Computed values

Within r²SCAN on HSE06 geometries, the Ca-Hf pair ($\mathrm{Ca_{Al}}$–$\mathrm{Hf_{Al}}$) in aluminum nitride (charge +1, spin 1/2, about C1 symmetry, nucleus: Al with 4 N at 1.85 to 1.94 Å, 1.94 Å from the atom with the most spin) (remark: the isotropic part lacks core polarization) is found to have a ²⁷Al isotropic hyperfine coupling constant of -20.0 MHz and a ²⁷Al dipolar hyperfine coupling b (A$_∥$ = a$_{iso}$ + 2b) of 0.66 MHz.